Simulation summary

Formula & Space group & Case & Functional & Remark & Result \\
\hline
interstitial Ru atom in hydrogenated amorphous carbon (a-C:H) containing 36 at.% H & - & E$_F$ = E$_{CBM}$ − E$_g$/2 & r2SCAN+rVV10 on r2SCAN geometries & not checked against measurements; the glass is a bond-switching model & energetically favored charge state 0.00 e \\
Si$_{0.5}$Ge$_{0.5}$(100)-(2×1) slab whose dimer atoms each carry one H & - & reaction Si-H* + SiH2Cl2 → Si-SiH2Cl* + HCl (ligand exchange on a hydrogen-ended surface), cell cross-section 1.22 nm² parallel to the surface & transition-state theory on ωB97M-V//r2SCAN+rVV10 with a CCSD(T) cluster correction & not checked against measurements; one random arrangement of the alloy & log10 of the reaction rate per free site in s⁻¹ from the gas at 1 Torr and 100 °C -22.3; log10 of the reaction rate per free site in s⁻¹ from the gas at 1 Torr and 200 °C -17.1; log10 of the reaction rate per free site in s⁻¹ from the gas at 1 Torr and 300 °C -13.8; log10 of the reaction rate per free site in s⁻¹ from the gas at 1 Torr and 400 °C -11.3; base-10 logarithm of the rate constant (s⁻¹) at 100 °C, with the adsorbed state as the initial state -15.2; base-10 logarithm of the rate constant (s⁻¹) at 200 °C, with the adsorbed state as the initial state -9.3 \\
CH$_3$ adsorbed on F-precovered Mo(110) with 7.1 F atoms per nm² & - & 1.12 nm² of surface per periodic cell & rev-vdW-DF2 & this method missed its lab check on clean surfaces; the layer rearranges into a higher form than its reference, and a lower one may exist & chemisorption or physisorption energy (negative if bound) -2.23 eV; change in adsorption energy relative to the clean surface (positive = weaker binding) 0.45 eV \\
a-InZnO (In:Zn = 2:1) & - & Zn atom (bonded to 4 O; 3.70 Å from the defect) at interstitial H (charge -1; as a hydroxyl; nearest metals Zn at 2.2 Å, In at 2.6 Å, Zn at 2.9 Å, In at 3.1 Å and In at 3.1 Å) & HSE06 on r2SCAN geometries & such values missed their lab check; a learned potential made the glass; the structure isn't a minimum in HSE06; it may ionize in a larger cell; metals trap two of the electrons, and in HSE06 such forms are almost never as stable as charge +1; includes a lasting rearrangement of the glass & nuclear quadrupole coupling constant C_Q of ⁶⁷Zn 18.5 MHz \\
rutile germanium dioxide & - & arsenic interstitial & DFT-r2SCAN & the guest may have taken a host atom's site & shortest As–O separation, defect charge +5 1.76 angstrom \\
gas-phase dissociative electron attachment e⁻ + SnMe2(NMe2) → SnMe(NMe2) + CH3⁻ & - & - & B2GP-PLYP-D3(BJ)//ωB97X-D3(BJ) & not checked against measurements & thermodynamic energy threshold E$_{thr}$ at 0 K 1.16 eV \\
titanium (Ti) & No. 194 & carbon interstitial, C in its ground-state site, adjacent to 6 Ti, carbon reference state: diamond & PBEsol on rescaled r2SCAN geometries & the same calculation in r2SCAN missed its lab check on heats of solution & E$_{sol}$ (no ZPE) -1.64 eV \\
(OH + H)/Ge(100)-(2×1) with one pair on every dimer and all pairs oriented alike along the row & - & band of the O-H stretch of OH bonded to Ge (one mode per cell) at the reacting site after the step O-H* + Hf(NEtMe)4 → O-Hf(NEtMe)3* + HNEtMe, cell covering 1.3 square nanometres & rev-vdW-DF2 & the product may have lower forms & harmonic vibrational frequency 3576 cm⁻¹ \\
amorphous In-Ga-Zn oxide (In:Ga:Zn = 4:1:1) & - & In atom (bonded to 6 O at 2.06 to 2.54 Å), defect-free, quenched sample 1 & r2SCAN with semicore states & such values missed their lab check, which had only other elements; a learned potential made the glass & ¹¹⁵In quadrupolar coupling constant C_Q -209 MHz \\
reaction Co(tmeda)(C2H5)Cl* → Co(tmeda)Cl* + C2H5* on Al/Co-terminated CoAl(110) & - & tmeda: tetramethylethylenediamine & harmonic transition-state theory on optB88-vdW//rev-vdW-DF2 & the same calculation in rev-vdW-DF2 missed its lab check on barriers; a lower path, on which other bonds change too, may exist; no saddle, as the path falls straight to the products & lg(k$_{rev}$/s⁻¹) at 300 °C, site-normalised, unit coverages 1.1 \\
Mg substituting for Hf at the 180° domain wall on (010) in ferroelectric orthorhombic (Pca2_1) Hf$_{0.5}$Zr$_{0.5}$O$_2$ & - & wall: locally Pbca with tetragonal pattern reversed and polar layers in register, cation order: alternating planes along c, charge: -2, defect position: (0, 0, 0) in nonpolar parent cell, wall area per defect: 53 Å², wall motion: O crosses cation plane & r2SCAN+rVV10 & not checked against measurements & E$_b$ of the pristine domain wall (same wall area) 0.743 eV \\
substitutional Ag at a site 1.2 Å below the Cu(110) surface & - & - & rev-vdW-DF2 & - & height of Ag relative to the top atomic plane of the clean surface -0.94 angstrom; off-site displacement of Ag 0.22 angstrom; distance between Ag and the closest Cu atom 2.58 angstrom; partial charge on Ag from Bader analysis -0.17 e; maximum host-atom displacement 0.19 angstrom \\
substitutional Ge atom in the top layer of Ir(111) & - & - & rev-vdW-DF2 & this method missed its lab check on pure metals & Ge_Ir defect formation energy with chemical potentials from solid Ge and solid Ir -0.84 eV; energy of segregation from the corresponding site 4.4 Å deep to this site (negative if favorable) -1.47 eV \\
O-precovered Ru(0001) (0.25 ML, hcp sites, 2×2) & - & surface Ru atom (bonded to 9 Ru, and to F of the adsorbate; 1.2 Å below the adsorbate-free surface's top heavy atom; one of 2 alike) beside intact adsorbed MoF6, surface coverage 0.99 nm⁻² & r2SCAN+rVV10 & partly dissociated, with a bond stretched by over 18% & shortest Ru-Ru bond distance 2.56 angstrom; Ru-Ru bond length (max) 2.75 angstrom; Ru–F bond length to the adsorbate 2.13 angstrom \\
O-site vacancy in an amorphous InGaZnO$_4$ model cooled at 3 K/ps & - & O environment 2In + 1Ga, 3-site mean & DFT-HSE06 & a learned potential made the glass; not checked against measurements; the RPA puts such levels lower in energy; leaves out sites that trap nothing; some of its traps are shallow in r2SCAN, and may ionise in a larger cell & E$_c$ − ε(+2/0) 0.00 eV; (+2/0) charge transition level below the conduction band minimum, after any downhill hop in each charge state -0.08 eV; +2/0 charge transition level below the conduction-band edge, without any site change between charge states 0.20 eV \\
OSG (SiCOH) with one methyl group per three Si atoms (modeled as Si$_{30}$C$_{10}$O$_{55}$H$_{30}$) & - & one triplet O2 molecule, at the bottleneck in one periodic cell, closest contact 2.46 Å between O of the gas and H of the glass, opening centred 1.83 Å from the nearest atom of the undisturbed structure & PBE0-D3(BJ) on r2SCAN+rVV10 geometries & not checked against measurements; the glass is a bond-switching model; the search can miss sites where the gas takes an electron or reacts & permeation activation energy E$_P$ (maximum along the most favorable pathway through the glass, measured from the free gas) 0.02 eV; overall diffusion barrier along the optimal minimum-energy path (MEP) through the glass, referenced to the lowest-energy site 0.18 eV \\